DFT results

At the HSE06 level, the (112) surface of BaSr2GaO4F [I4/mcm] (ending in half a plane of Ga2F2 over O, from the bulk band edges) shows an ionization energy of 5.90 eV.

At the HSE06 level, the (0 2 1) face of InAl₇N₈ [Cm, monoclinic] (terminated by Al₄N₃ over N, from the bulk band edges) shows an ionization energy of 6.70 eV.

According to r2SCAN+rVV10, the neutral tin vacancy (V_Sn) in Sn₄As₃ [R-3m, rhombohedral] (Sn-rich growth conditions, 6c site at fractional coordinates (0, 0, 0.29)) has a formation energy E_f of 0.72 eV.

According to r2SCAN with HSE06 band edges, Ba vacancy in Ba3Ca2Si2N6 [C2/c] (site 8f at 0.06 0.24 0.99, in the growth that favours it most) (remark: further charges may be stable) has a formation energy ΔE_f with the Fermi level at the center of the bandgap of 2.42 eV.

According to r2SCAN with HSE06 band edges, As on Zn's site in AgZnAsO4 [I-4] (in equilibrium with the phases into which the crystal would decompose) (remark: further charges may be stable) has a formation energy ΔE_f with the Fermi level at the center of the bandgap of 1.79 eV.

According to r2SCAN, the (1 0 0) face of Ca₂NiSn₆ [Amm2, orthorhombic] (terminated by a half-occupied layer of Ca₂Sn₂ over NiSn₄) has a γ_avg of 0.82 J m-2 and an isotropic part of the mean tensile surface stress of 0.6 N/m.

According to HSE06, a pair made of substitutional carbon on the arsenic site and substitutional selenium on the arsenic site (C_As–Se_As) in zinc-blende GaAs has an E_bind (p-type limit, E_F = E_v, energy released on pairing) of 0.32 eV, an E_bind (E_F = E_v + E_g/2, energy released on pairing) of 0.32 eV, an E_bind (n-type limit, E_F = E_c, energy released on pairing) of 0.32 eV and an E_bind (neutral defects, energy released on pairing) of 1.67 eV.

According to HSE06, a pair made of substitutional fluorine on the oxygen site and substitutional gallium on the magnesium site (F_O–Ga_Mg) in B1 MgO has a (+2/0) defect level above the top of the valence band of 4.69 eV and a (+2/0) defect level below the bottom of the conduction band of 1.85 eV.